* Y7Ir2Te2 (No. 44), (010) in-plane biaxial strain of +0.5%: PBEsol mean density of states in a window of roughly ±0.4 eV centred on E_F 0.813 states/eV per atom, energy relative to the unstrained structure 0.392 meV per atom, mean biaxial stress (tension positive) 0.578 GPa
* HfSn3S7Te (No. 156): HSE06 mean density of states in a window of roughly ±0.4 eV centred on E_F 0.106 states/eV per atom
* WPSe5 (No. 15): HSE06 mean density of states in a window of roughly ±0.4 eV centred on E_F 0.328 states/eV per atom
* V11Cr (No. 65): PBEsol mean density of states in a window of roughly ±0.4 eV centred on E_F 1.515 states/eV per atom